Simulation summary

* gas-phase reaction SiCl3(NHMe) → SiHCl3 + HN=CH2: transition-state theory on ωB97M-V//PBE0-D3(BJ) (remark: not checked against measurements) log10(k∞/s⁻¹) at 200 °C -24.7, log10(k∞/s⁻¹) at 300 °C -18.2, log10(k∞/s⁻¹) at 400 °C -13.6
* antipolar Pbca-ZrO<sub>2</sub> with 6.25% of the host cations replaced by aluminum and 1.56% of the oxygen sites left vacant to compensate, clamped to the polar phase's (001) plane at 0% biaxial strain, in its own lowest orientation, one quasi-random Zr30Al2O63 cell: PBEsol (remark: not checked against measurements) shortest lattice parameter of the pseudocubic cell 5.010 Å, second-longest pseudocubic lattice parameter 5.033 Å, longest pseudocubic lattice parameter 5.241 Å
* Si–O bond cleavage in Si(OH)<sub>3</sub>-OSi(OH)<sub>3</sub> (a cluster model of SiO<sub>2</sub>) by aqueous F⁻ in the presence of NH<sub>4</sub>⁺, 3 further explicit waters, etchant at 1 mol/L, its parts already together, associative path: ωB97M-V/C-PCM//B3LYP-D4 (remark: this method missed its lab check) Gibbs free energy barrier at 25 °C (largest rise from the reactants or any preceding minimum) 49.9 kJ/mol, base-10 logarithm of the per-bond Eyring rate in s⁻¹ at 25 °C and a pre-associated etchant concentration of 1 mol L⁻¹ 4.1
* 4H-silicon carbide, nitrogen dopant on a carbon site, in its lowest form at each charge: r2SCAN (remark: not checked against measurements) P<sub>min</sub> (q = +1, E<sub>F</sub> at VBM), lowest principal value of the elastic dipole tensor P<sub>ij</sub> (P > 0 for expansion) -7.1 eV, elastic dipole P<sub>mid</sub> (intermediate eigenvalue, positive for outward expansion of the crystal), charge +1, E<sub>F</sub> = VBM -2.2 eV, largest eigenvalue of the defect force-dipole tensor at charge +1, with the Fermi level at the valence band edge (positive when the defect expands the lattice) -2.2 eV
* H(ads) on Mo(110) with an existing NH coverage of 7.1 nm⁻², 1.12 nm² cell: r2SCAN+rVV10//rev-vdW-DF2 (remark: the same calculation in rev-vdW-DF2 missed its lab check on clean surfaces; the layer has a lower arrangement that the search missed; the search may have missed a lower arrangement of the layer) ΔE<sub>f</sub> (vs. H<sub>2</sub>(g)) -0.66 eV, ΔE<sub>ads</sub> relative to the clean surface (positive = weaker adsorption) 0.16 eV
* bare ruthenium(0001), reaction [C2F3O2]* + Hf(NMe2)4 → NMe2* + [C2F3O2]Hf(NMe2)3* (Hf(NMe2)4 = tetrakis(dimethylamido)hafnium) at a full inhibitor layer of CF3COOH (bound by CF3COOH → C2O2F3* + ½ H2; 6.3 per nm²), 1.57 nm² cell, gas at 10 Pa: transition-state theory on r2SCAN+rVV10 (remark: not checked against measurements; from a constrained structure, not a true saddle; its electronic state is in doubt; the adsorbed precursor is ionized, so this holds only at about one per cell; the final products' energy is unknown; with estimated vibrations) log10(r<sub>net</sub> / s⁻¹) per site at 150 °C, competing reactions neglected -62.8, log10(r<sub>net</sub> / s⁻¹) per site at 250 °C, competing reactions neglected -52.1, log10(r<sub>net</sub> / s⁻¹) per site at 350 °C, competing reactions neglected -44.8
* amorphous InGaZnO<sub>4</sub> cooled from the melt at 3 K/ps, Zn atom (bonded to 4 O; 3.07 Å from the defect) at interstitial H (charge -1; as a hydroxyl; nearest metals Ga at 2.4 Å, In at 2.6 Å, Ga at 2.7 Å, Ga at 2.9 Å and Zn at 3.1 Å): LAK on r2SCAN geometries (remark: such values missed their lab check; a learned potential made the glass; metals trap two of the electrons, and in HSE06 such forms are almost never as stable as charge +1) ⁶⁷Zn NQCC (C_Q) 16.5 MHz
* a-Si<sub>3</sub>N<sub>4</sub> slab terminated by NH<sub>2</sub> (4.3 nm⁻²) and NH (4.3 nm⁻²), reaction OctSH → C8H17S* + H* (by S-H scission, opening one of the surface's Si-N bonds; OctSH = 1-octanethiol), 2.33 nm² cell: HSE06-D3(BJ)//r2SCAN+rVV10 (remark: not checked against measurements; its edge-sharing tetrahedra may be unusually reactive; one patch of a glass that a learned potential made; the slab has a lower form) ΔE<sub>rxn</sub> (separated reactants → adsorbed products) -0.81 eV
* hexagonal hafnium triiodide (HfI<sub>3</sub>) (space group P6<sub>3</sub>/mcm), r2SCAN structure: r2SCAN + Boltzmann transport with a constant mean free path (remark: this method missed its lab check; without dispersion, so weakly bound layers or chains may lie too far apart; so anisotropic that a polycrystal's value can lie far from the mean) single-band carrier concentration at 295 K from the absolute value of the mean R<sub>H</sub> 0.0635 ×10²² cm⁻³
* alpha-quartz SiO2 (space group P3221), Ge on Si's site next to interstitial O, charge +2, spin 1, about C1 symmetry, nucleus: Ge with 4 O at 1.69 to 1.91 Å, part of the defect, 3.3 Å from the atom with the most spin: HSE06 (remark: the isotropic part lacks core polarization) principal HFCC A(⁷³Ge), smallest in magnitude 0.10 MHz, germanium-73 hyperfine tensor eigenvalue with the middle absolute value 0.30 MHz, ⁷³Ge principal hyperfine coupling constant (largest in magnitude) 0.32 MHz
* θ-Al2O3 (space group C2/m), vacancy of Al, charge 0, spin 3/2, on the Al site with 4 O at a mean 1.77 Å, about C2 symmetry, nucleus: O with 2 Al at 1.90 Å, with the most spin, mean of 2 alike: DD-PBE0 on HSE06 geometries (remark: the ground state is unsure) ¹⁷O hyperfine coupling (A<sub>xx</sub> + A<sub>yy</sub> + A<sub>zz</sub>)/3 -17.4 MHz, anisotropic ¹⁷O hyperfine coupling constant b (A∥ = a + 2b) -45.1 MHz, ¹⁷O C<sub>Q</sub> -15.9 MHz, atomic spin population (Voronoi partitioning) 0.923 electrons
* a-Ga-Zn-O (cation ratio Ga:Zn = 5:1), O atom (neighbours Ga at 1.90 Å (which has 4 O), Ga at 1.92 Å (4 O), Zn at 2.01 Å (4 O); 2.64 Å from the defect) at an O vacancy (charge +1; the missing O was bonded to 3 Ga; nearest metals Ga at 1.7 Å, Ga at 1.7 Å, Ga at 1.9 Å, Ga at 3.2 Å and Zn at 3.3 Å): HSE06 on r2SCAN geometries (remark: not checked against measurements; a learned potential made the glass; this form is never the stable one in HSE06) ¹⁷O isotropic hyperfine coupling constant -187 MHz, principal ¹⁷O hyperfine coupling constant of smallest magnitude -170 MHz, ¹⁷O hyperfine principal value (intermediate in magnitude) -171 MHz, largest-magnitude principal component of the oxygen-17 hyperfine interaction -219 MHz